- gallium antimonide-I, magnesium replacing gallium, [defect] = 1×10²⁰ cm⁻³, q = -1, ignoring scattering from mobile carriers: PBEsol (partly with r2SCAN force constants) + T-matrix and Boltzmann transport (remark: the same calculation in r2SCAN missed its lab check on dopants that give free carriers; the host's gap nearly or wholly closes in this functional) lattice thermal conductivity at 300 K (with only the defect's mass change) 27.1 W/(m K)
- 4H-silicon carbide, zinc replacing silicon, polytype 4H, site Si(h), charge state 0, 2 unpaired e⁻, avg. over directions: PBEsol (partly with r2SCAN force constants) + T-matrix and Boltzmann transport (remark: the same calculation in r2SCAN missed its lab check; leaves out scattering by the defect's spin or reorientation; rough, as its electronic state depends on the k-points; sensitive to a small gap between the defect's levels) lattice thermal conductivity at 300 K (1e17 defects/cm³) 422 W/(m K), lattice thermal conductivity at 300 K (1e18 defects/cm³) 398 W/(m K), lattice thermal conductivity at 300 K (1e19 defects/cm³) 310 W/(m K), lattice thermal conductivity at 300 K (1e20 defects/cm³) 165 W/(m K)
- cubic magnesium oxide [Fm-3m], arsenic replacing oxygen, charge state +1, 2 unpaired electrons, free-carrier scattering neglected, defect concentration 1 × 10²⁰ cm⁻³: r2SCAN + T-matrix and Boltzmann transport (remark: this method missed its lab check on dopants that give free carriers; leaves out scattering by the defect's spin or reorientation) lattice thermal conductivity at 300 K (with only the defect's mass change) 44.8 W/(m K)
- diamond cubic silicon, substitutional silver atom, [defect] = 1×10²⁰ cm⁻³, q = +1, ignoring scattering from mobile carriers: r2SCAN + T-matrix and Boltzmann transport (remark: this method missed its lab check on dopants that give free carriers; may not be converged in the phonon mesh; rough, as its electronic state depends on the k-points; sensitive to a small gap between the defect's levels) lattice thermal conductivity at 300 K (free paths limited by boundaries to 20 nm) 11.5 W/(m K), lattice thermal conductivity at 300 K (free paths limited by boundaries to 100 nm) 18.6 W/(m K), lattice thermal conductivity at 300 K (free paths limited by boundaries to 1000 nm) 23.8 W/(m K)
- AlSb [F-43m], Si on Al's site, charge +1, no free-carrier scattering, 1e20 defects/cm³: PBEsol (partly with r2SCAN force constants) + T-matrix and Boltzmann transport (remark: the same calculation in r2SCAN missed its lab check on dopants that give free carriers) lattice thermal conductivity at 300 K (with only the defect's mass change) 40.7 W/(m K)
- zinc-blende GeSi [F-43m], interstitial Li, ordered model, charge +1, no free-carrier scattering, 1e20 defects/cm³: r2SCAN + T-matrix and Boltzmann transport (remark: this method missed its lab check on dopants that give free carriers; the real, disordered material conducts heat much less well) lattice thermal conductivity at 300 K (free paths limited by boundaries to 20 nm) 9.26 W/(m K), lattice thermal conductivity at 300 K (free paths limited by boundaries to 100 nm) 24.0 W/(m K), lattice thermal conductivity at 300 K (free paths limited by boundaries to 1000 nm) 57.9 W/(m K)
- bixbyite indium oxide [Ia-3], nitrogen replacing oxygen, defect charge +3, 2S = 2, N in a relaxed off-centre position, n$_{def}$ = 1×10²⁰ cm⁻³, phonon-carrier scattering not included: HSE06 (partly with r2SCAN force constants) + T-matrix and Boltzmann transport (remark: the same calculation in r2SCAN missed its lab check on dopants that give free carriers; leaves out scattering by the defect's spin or reorientation; rough, as an atom is too loosely held to be harmonic) lattice thermal conductivity at 300 K (with only the defect's mass change) 12.8 W/(m K)
- cubic gallium arsenide, tantalum replacing gallium, charge state 0, 2 unpaired spins: r2SCAN + T-matrix and Boltzmann transport (remark: this method missed its lab check; leaves out scattering by the defect's spin or reorientation) lattice thermal conductivity at 300 K (1e17 defects/cm³) 42.5 W/(m K), lattice thermal conductivity at 300 K (1e18 defects/cm³) 42.1 W/(m K), lattice thermal conductivity at 300 K (1e19 defects/cm³) 38.7 W/(m K), lattice thermal conductivity at 300 K (1e20 defects/cm³) 26.0 W/(m K), lattice thermal conductivity at 300 K (1e21 defects/cm³) 10.8 W/(m K)